(110)-oriented CuNi2W surface (space group P4/mmm, #123), 5.6 Å film by r2SCAN+rVV10 → work function φ 4.77 eV
(100)-oriented AlHf2 surface (space group I4/mcm, #140), 13.5 Å film by PBEsol → work function φ 3.45 eV
Co6TaTi5, (010)-oriented slab, about 12 Å thick ({110} on the underlying cubic axes), with Pt for the outermost Co by HSE06 (remark: doubtful) → work function φ 4.53 eV
(100)-oriented SnAu9 surface (space group C2/m, #12), 18.6 Å film by HSE06 → work function φ 5.03 eV
Pt4S3Se5, N on the Se site (N(Se)) (site 4 of 5) in a sheet, 20% N by r2SCAN (remark: doubtful) → work function φ 5.23 eV
(100)-oriented InNi2Sc2 surface (space group P4/mbm, #127), 3.5 Å film by r2SCAN → work function φ 3.15 eV
(010)-oriented Pd3Te2 surface (space group Ibam, #72), 16.4 Å film by HSE12 → work function φ 4.81 eV
(110)-oriented Pt8Mg surface (space group I4/mmm, #139), 5.9 Å film by r2SCAN → work function φ 5.51 eV
CuSnBaSe3, (001)-oriented slab, about 9 Å thick (on the ordered crystal's own axes) by N12-SX → work function φ 4.72 eV
(110)-oriented In2RuMg surface (space group Cmcm, #63), 9.7 Å film by rev-vdW-DF2 → work function φ 3.87 eV
(11-20)-oriented Ni3PtFe4 surface (space group R3m, #160), 6.4 Å film by PBEsol → work function φ 4.53 eV
Sc5ZrRh6 (space group Cmmm), (010) surface, 20.2 Å film by r2SCAN → work function φ 3.94 eV
(11-20)-oriented SrAs surface (space group P-6m2, #187), 7.2 Å film by optB88-vdW → work function φ 3.11 eV
(110)-oriented IrRuZrSc surface (space group F-43m, #216), 6.8 Å film by PBEsol → work function φ 4.33 eV
MoCr2 (space group P63/mmc), (10-10) surface, 8.2 Å film by HSE06 → work function φ 4.52 eV
(010)-oriented Ga2Co surface (space group Fddd, #70), 8.7 Å film by optPBE-vdW → work function φ 4.70 eV
Mg3RhAg2 (space group P4/mmm), (110) surface, 11.2 Å film by r2SCAN → work function φ 4.03 eV
(10-11)-oriented NiCo surface (space group P-3m1, #164), 8.2 Å film by PBEsol → work function φ 4.71 eV
(110)-oriented PdPt2 surface (space group I4/mmm, #139), 9.8 Å film by PBEsol → work function φ 5.57 eV
(10-11)-oriented Al2LaC2 surface (space group P-3m1, #164), 11.0 Å film by r2SCAN → work function φ 2.32 eV
(10-10)-oriented In2AgSc3 surface (space group P-3m1, #164), 8.5 Å film by PBEsol → work function φ 3.68 eV
(010)-oriented ytterbium trifluoride surface (space group Pnma, #62), 13.5 Å film by PBEsol → work function φ 8.31 eV
(001)-oriented Au2NiLa2 surface (space group C2/m, #12), 10.5 Å film by HSE06 → work function φ 2.87 eV
Ir2TbGe2, (100)-oriented slab, about 8 Å thick by PBEsol → work function φ 4.28 eV
Ta2BSe2 (space group R-3m, #166), 2D sheet, 1 layer by r2SCAN (remark: doubtful) → work function φ 5.29 eV
Ni8InSn2 (space group Immm), (001) surface, 5.5 Å film by HISS → work function φ 4.80 eV
(101)-oriented CuNi5 surface (space group P4/mmm, #123), 4.8 Å film by PBEsol → work function φ 4.85 eV
MgCd4O5 (space group I4/mmm), (001) surface, 11.5 Å film by LDA (remark: doubtful) → work function φ 4.87 eV
(001)-oriented RhTi2 surface (space group Cmcm, #63), 8.7 Å film by r2SCAN+D3(BJ)-ATM → work function φ 4.39 eV
WIr3Co2, (110) film, about 8 Å thick (on the ordered crystal's own axes), with Ru for the outermost Co by PBEsol → work function φ 4.80 eV
(110)-oriented Zn2AgSc surface (space group F-43m, #216), 11.3 Å film by r2SCAN → work function φ 4.05 eV
InPtY2, (110)-oriented slab, about 10 Å thick (on the ordered crystal's own axes), with Cd for the outermost In by optB86b-vdW → work function φ 3.50 eV